Simulation summary

| Compound | Symmetry | Case | Functional | Remark | Result |
|---|---|---|---|---|---|
| rutile GeO2 | P4_2/mnm, No. 136 | mercury incorporated on the germanium sublattice (Hg_Ge), global-minimum configuration found for each charge state | r2SCAN meta-GGA | not checked against measurements | relaxation volume ΔV_rel of the -1 charge state, Fermi energy at the valence band edge 16.7 Å³; relaxation volume at charge -1, Fermi level at the bottom of the conduction band 8.4 Å³ |
| bixbyite In2O3 | Ia-3, No. 206 | zinc-silicon pair (Zn_In–Si_In), global-minimum configuration found for each charge state | HSE06 hybrid DFT | not checked against measurements | Ω_rel at q = 0 -11.2 Å³; lowest (most negative or least positive) strain derivative of the formation energy among defect orientations, (001) biaxial tension, q = 0 45 meV/%; biaxial strain coefficient of the defect formation energy ((001) plane, tensile positive), highest value over all orientations, charge state 0 179 meV/%; strain derivative of the defect formation energy for uniaxial stress along [110] (tensile strain positive), charge state 0, minimum over defect orientations -1 meV/%; dE_f/dε for uniaxial stress ∥ [110] (ε > 0 in tension, q = 0, max. over orientations) 72 meV/% |
| C | Fd-3m | N on C's site next to S on C's site, in its lowest form at each charge | r2SCAN meta-GGA | - | relaxation volume ΔV_rel of the +1 charge state, Fermi energy at the valence band edge 9.5 Å³; relaxation volume at charge +1, Fermi level at the bottom of the conduction band 10.4 Å³; change in formation energy per unit tensile biaxial strain in the (001) plane for charge state +1 with the Fermi level at the valence band maximum -479 meV/%; strain derivative of the defect formation energy for uniaxial stress along [110] (tensile strain positive), charge state +1, EF at the VBM, minimum over defect orientations -344 meV/%; max. dE_f/dε over orientations (uniaxial stress ∥ [110], tensile ε > 0, q = +1, EF = E_VBM) -130 meV/% |
| bixbyite Sc2O3 | - | hydrogen-magnesium pair (H_i–Mg_Sc), global-minimum configuration found for each charge state | DD-r2SCAN | not checked against measurements | Ω_rel at q = 0 -0.3 Å³; lowest (most negative or least positive) strain derivative of the formation energy among defect orientations, (001) biaxial tension, q = 0 -26 meV/%; biaxial strain coefficient of the defect formation energy ((001) plane, tensile positive), highest value over all orientations, charge state 0 49 meV/%; strain derivative of the defect formation energy for uniaxial stress along [110] (tensile strain positive), charge state 0, minimum over defect orientations -17 meV/%; dE_f/dε for uniaxial stress ∥ [110] (ε > 0 in tension, q = 0, max. over orientations) 39 meV/% |
| 4H-SiC | P6_3mc, No. 186 | scandium-magnesium pair (Sc_Si–Mg_Si), global-minimum configuration found for each charge state | DD-r2SCAN | the spin is unsure; not checked against measurements | Ω_rel at q = 0 16.9 Å³; slope of the defect formation energy versus biaxial strain in the (001) plane (tensile positive) for charge state 0 -488 meV/%; strain derivative of the defect formation energy for uniaxial stress along [100] (tensile strain positive), charge state 0, minimum over defect orientations -195 meV/%; dE_f/dε for uniaxial stress ∥ [100] (ε > 0 in tension, q = 0, max. over orientations) -194 meV/% |
| zinc-blende GaAs | F-43m | Ca on Ga's site, in its lowest form at each charge | r2SCAN meta-GGA | - | relaxation volume ΔV_rel of the -1 charge state, Fermi energy at the valence band edge 21.3 Å³; relaxation volume at charge -1, Fermi level at the bottom of the conduction band 3.6 Å³; change in formation energy per unit tensile biaxial strain in the (001) plane for charge state -1 with the Fermi level at the valence band maximum -110 meV/%; strain sensitivity of the charged-state formation energy at the VBM, q = -1, uniaxial tensile stress along [110], signed per unit tensile strain -54 meV/% |
| 2H-AlN | - | titanium-beryllium pair (Ti_Al–Be_Al), global-minimum configuration found for each charge state | HSE06 hybrid DFT | not checked against measurements | relaxation volume ΔV_rel of the -1 charge state, Fermi energy at the valence band edge 0.4 Å³; relaxation volume at charge -1, Fermi level at the bottom of the conduction band -6.6 Å³; change in formation energy per unit tensile biaxial strain in the (001) plane for charge state -1 with the Fermi level at the valence band maximum -179 meV/%; strain derivative of the defect formation energy for uniaxial stress along [100] (tensile strain positive), charge state -1, EF at the VBM, minimum over defect orientations -69 meV/%; max. dE_f/dε over orientations (uniaxial stress ∥ [100], tensile ε > 0, q = -1, EF = E_VBM) -53 meV/% |
| monoclinic HfO2 | P2_1/c, No. 14 | sulfur-indium pair (S_O–In_Hf), global-minimum configuration found for each charge state | HSE06 hybrid DFT | not checked against measurements | relaxation volume ΔV_rel of the +3 charge state, Fermi energy at the valence band edge 15.0 Å³; relaxation volume at charge +3, Fermi level at the bottom of the conduction band 15.2 Å³; change in formation energy per unit tensile biaxial strain in the (001) plane for charge state +3 with the Fermi level at the valence band maximum -131 meV/%; strain sensitivity of the charged-state formation energy at the VBM, q = +3, uniaxial tensile stress along [100], signed per unit tensile strain 31 meV/% |
| m-ZrO2 | - | niobium-nitrogen pair (Nb_Zr–N_O), global-minimum configuration found for each charge state | DD-r2SCAN | not checked against measurements | relaxation volume ΔV_rel of the -1 charge state, Fermi energy at the valence band edge 1.7 Å³; relaxation volume at charge -1, Fermi level at the bottom of the conduction band 1.4 Å³ |
| wurtzite ZnO | P6_3mc, No. 186 | chromium incorporated on the zinc sublattice (Cr_Zn), global-minimum configuration found for each charge state | r2SCAN meta-GGA | not checked against measurements | relaxation volume ΔV_rel of the +1 charge state, Fermi energy at the valence band edge 2.3 Å³; relaxation volume at charge +1, Fermi level at the bottom of the conduction band 4.0 Å³; change in formation energy per unit tensile biaxial strain in the (001) plane for charge state +1 with the Fermi level at the valence band maximum -74 meV/%; strain derivative of the defect formation energy for uniaxial stress along [100] (tensile strain positive), charge state +1, EF at the VBM, minimum over defect orientations -47 meV/%; max. dE_f/dε over orientations (uniaxial stress ∥ [100], tensile ε > 0, q = +1, EF = E_VBM) -6 meV/% |
| periclase (MgO) | - | gold interstitial (Au_i), in the lowest-energy configuration along its migration path | DFT (PBEsol) | a rival form or path lies close; not checked against measurements | relaxation volume ΔV_rel of the -1 charge state, Fermi energy at the valence band edge 45.3 Å³; relaxation volume at charge -1, Fermi level at the bottom of the conduction band 35.5 Å³ |
| anatase (TiO2) | - | iron interstitial (Fe_i), in the lowest-energy configuration along its migration path | r2SCAN meta-GGA | not checked against measurements | relaxation volume ΔV_rel of the +3 charge state, Fermi energy at the valence band edge 11.9 Å³; relaxation volume at charge +3, Fermi level at the bottom of the conduction band 10.3 Å³ |
| α-quartz SiO2 | P3_221, No. 154 | boron-aluminum pair (B_Si–Al_Si), global-minimum configuration found for each charge state | r2SCAN meta-GGA | not checked against measurements | relaxation volume ΔV_rel of the -1 charge state, Fermi energy at the valence band edge -2.3 Å³; relaxation volume at charge -1, Fermi level at the bottom of the conduction band -17.2 Å³ |
| zinc-blende GaSb | - | sodium interstitial (Na_i), in the lowest-energy configuration along its migration path | r2SCAN meta-GGA | not checked against measurements | relaxation volume ΔV_rel of the +1 charge state, Fermi energy at the valence band edge 18.3 Å³; relaxation volume at charge +1, Fermi level at the bottom of the conduction band 40.9 Å³ |
| c-Si | - | carbon-gold pair (C_Si–Au_Si), global-minimum configuration found for each charge state | r2SCAN meta-GGA | the spin is unsure | relaxation volume ΔV_rel of the -1 charge state, Fermi energy at the valence band edge -21.6 Å³; relaxation volume at charge -1, Fermi level at the bottom of the conduction band -18.7 Å³; change in formation energy per unit tensile biaxial strain in the (001) plane for charge state -1 with the Fermi level at the valence band maximum 165 meV/%; strain derivative of the defect formation energy for uniaxial stress along [110] (tensile strain positive), charge state -1, EF at the VBM, minimum over defect orientations 37 meV/%; max. dE_f/dε over orientations (uniaxial stress ∥ [110], tensile ε > 0, q = -1, EF = E_VBM) 118 meV/% |
| Mo3Si | Pm-3n | P trapped at a vacancy of Si, P next to 12 Mo | r2SCAN meta-GGA | rough, from a coarse k-mesh | Ω_rel -1.3 Å³ |
| CuAl2 | I4/mcm | S at a vacancy of Al near Al on Cu's site | r2SCAN meta-GGA | - | defect relaxation volume (192-site supercell) 14.1 Å³; shortest defect–Al distance 2.34 angstrom |
| zinc-blende AlAs | F-43m | vacancy of Al next to interstitial H, in its lowest form at each charge | r2SCAN meta-GGA | not checked against measurements | relaxation volume ΔV_rel of the -1 charge state, Fermi energy at the valence band edge -3.3 Å³; relaxation volume at charge -1, Fermi level at the bottom of the conduction band -0.1 Å³; lower bound over defect orientations of the formation energy change per unit tensile biaxial strain in the (001) plane, charge -1, Fermi level at VBM -9 meV/%; largest (most positive) strain derivative of the formation energy among defect orientations, (001) biaxial tension, charge state -1, Fermi level at the valence band maximum 29 meV/%; strain derivative of the defect formation energy for uniaxial stress along [110] (tensile strain positive), charge state -1, EF at the VBM, minimum over defect orientations -21 meV/%; max. dE_f/dε over orientations (uniaxial stress ∥ [110], tensile ε > 0, q = -1, EF = E_VBM) 28 meV/% |
| CuAu-type In0.5Ga0.5As | - | silicon-beryllium pair (Si_In–Be_Ga), alloy with ordered site occupancies, energetically preferred defect structure taken separately for each charge | DD-r2SCAN | not checked against measurements | Ω_rel at q = 0 -27.7 Å³; slope of the defect formation energy versus biaxial strain in the (001) plane (tensile positive) for charge state 0 99 meV/%; min. dE_f/dε over orientations (uniaxial stress ∥ [100], tetragonal cell, tensile ε > 0, q = 0) 48 meV/%; formation energy change per unit tensile strain under uniaxial stress along [100] (tetragonal axes), highest value over orientations, q = 0 50 meV/% |
| zinc-blende GaP | - | silicon-nitrogen pair (Si_Ga–N_P), global-minimum configuration found for each charge state | DD-r2SCAN | the pair may not be bound; not checked against measurements | relaxation volume ΔV_rel of the +1 charge state, Fermi energy at the valence band edge -25.0 Å³; relaxation volume at charge +1, Fermi level at the bottom of the conduction band -27.8 Å³; change in formation energy per unit tensile biaxial strain in the (001) plane for charge state +1 with the Fermi level at the valence band maximum 162 meV/%; strain derivative of the defect formation energy for uniaxial stress along [110] (tensile strain positive), charge state +1, EF at the VBM, minimum over defect orientations 73 meV/%; max. dE_f/dε over orientations (uniaxial stress ∥ [110], tensile ε > 0, q = +1, EF = E_VBM) 86 meV/% |
| rhombohedral lanthanum aluminate | R-3c, no. 167 | Bi at the Al position, in its lowest form at each charge | r2SCAN meta-GGA | rough, as the host's stress is far from linear; not checked against measurements | relaxation volume ΔV_rel of the +2 charge state, Fermi energy at the valence band edge 20.1 Å³; relaxation volume at charge +2, Fermi level at the bottom of the conduction band 18.2 Å³; change in formation energy per unit tensile biaxial strain in the (001) plane for charge state +2 with the Fermi level at the valence band maximum -425 meV/%; strain sensitivity of the charged-state formation energy at the VBM, q = +2, uniaxial tensile stress along [100], signed per unit tensile strain -95 meV/% |
| NbN | P-6m2, No. 187 | oxygen interstitial (O_i), lowest-energy site, O coordinated by 3 Nb and 6 N | r2SCAN meta-GGA | rough, from a coarse k-mesh | Ω_rel 10.1 Å³ |
| α-BeO | - | vacancy-boron pair (Va_Be–B_Be), global-minimum configuration found for each charge state | HSE06 hybrid DFT | not checked against measurements | Ω_rel at q = 0 -0.1 Å³; slope of the defect formation energy versus biaxial strain in the (001) plane (tensile positive) for charge state 0 -37 meV/%; strain derivative of the defect formation energy for uniaxial stress along [100] (tensile strain positive), charge state 0, minimum over defect orientations -16 meV/%; dE_f/dε for uniaxial stress ∥ [100] (ε > 0 in tension, q = 0, max. over orientations) -13 meV/% |
| hexagonal La2O3 | - | nitrogen-germanium pair (N_O–Ge_La), global-minimum configuration found for each charge state | HSE06 hybrid DFT | not checked against measurements | relaxation volume ΔV_rel of the +2 charge state, Fermi energy at the valence band edge 1.0 Å³; relaxation volume at charge +2, Fermi level at the bottom of the conduction band 2.6 Å³; change in formation energy per unit tensile biaxial strain in the (001) plane for charge state +2 with the Fermi level at the valence band maximum 134 meV/%; strain derivative of the defect formation energy for uniaxial stress along [100] (tensile strain positive), charge state +2, EF at the VBM, minimum over defect orientations -67 meV/%; max. dE_f/dε over orientations (uniaxial stress ∥ [100], tensile ε > 0, q = +2, EF = E_VBM) 82 meV/% |
| rutile SnO2 | P4_2/mnm, No. 136 | iron interstitial (Fe_i), in the lowest-energy configuration along its migration path | HSE06 hybrid DFT | not checked against measurements | relaxation volume ΔV_rel of the +3 charge state, Fermi energy at the valence band edge 10.9 Å³; relaxation volume at charge +3, Fermi level at the bottom of the conduction band 37.4 Å³ |
| Ta | P42/mnm | interstitial H, most stable site, H next to 4 Ta | r2SCAN meta-GGA | rough, from a coarse k-mesh | Ω_rel 2.1 Å³ |
| hexagonal GaN | - | iron-calcium pair (Fe_Ga–Ca_Ga), global-minimum configuration found for each charge state | DD-r2SCAN | not checked against measurements | Ω_rel at q = 0 10.9 Å³; slope of the defect formation energy versus biaxial strain in the (001) plane (tensile positive) for charge state 0 -271 meV/%; strain derivative of the defect formation energy for uniaxial stress along [100] (tensile strain positive), charge state 0, minimum over defect orientations -91 meV/%; dE_f/dε for uniaxial stress ∥ [100] (ε > 0 in tension, q = 0, max. over orientations) -91 meV/% |
| ZB InP | - | tin-cadmium pair (Sn_In–Cd_In), global-minimum configuration found for each charge state | r2SCAN meta-GGA | - | Ω_rel at q = 0 -0.2 Å³; lowest (most negative or least positive) strain derivative of the formation energy among defect orientations, (001) biaxial tension, q = 0 -1 meV/%; biaxial strain coefficient of the defect formation energy ((001) plane, tensile positive), highest value over all orientations, charge state 0 2 meV/%; strain derivative of the defect formation energy for uniaxial stress along [110] (tensile strain positive), charge state 0, minimum over defect orientations -1 meV/%; dE_f/dε for uniaxial stress ∥ [110] (ε > 0 in tension, q = 0, max. over orientations) 1 meV/% |
| TaSi2 | P6_222, No. 180 | O_i diffusion, at the energy maximum along the (001) in-plane migration path, 2 Si and 1 Ta around O | r2SCAN meta-GGA | rough, from a coarse k-mesh | Ω_rel 10.6 Å³ |
| hafnon (HfSiO4) | - | phosphorus-aluminum pair (P_Si–Al_Si), global-minimum configuration found for each charge state | HSE06 hybrid DFT | not checked against measurements | Ω_rel at q = 0 2.9 Å³; slope of the defect formation energy versus biaxial strain in the (001) plane (tensile positive) for charge state 0 -33 meV/%; strain coefficient of the formation energy for uniaxial stress along [100], tension positive, charge state q = 0 -16 meV/% |
| diamond-cubic Ge | - | vacancy-phosphorus pair (Va_Ge–P_Ge), global-minimum configuration found for each charge state | DD-r2SCAN | the spin is unsure | relaxation volume ΔV_rel of the -1 charge state, Fermi energy at the valence band edge -19.6 Å³; relaxation volume at charge -1, Fermi level at the bottom of the conduction band -27.3 Å³; change in formation energy per unit tensile biaxial strain in the (001) plane for charge state -1 with the Fermi level at the valence band maximum 117 meV/%; strain derivative of the defect formation energy for uniaxial stress along [110] (tensile strain positive), charge state -1, EF at the VBM, minimum over defect orientations 17 meV/%; max. dE_f/dε over orientations (uniaxial stress ∥ [110], tensile ε > 0, q = -1, EF = E_VBM) 98 meV/% |
| RuAl | Pm-3m, No. 221 | I at a vacancy trap on the Al sublattice, I coordinated by 8 Ru and 6 Al | r2SCAN meta-GGA | rough, from a coarse k-mesh | Ω_rel 6.8 Å³ |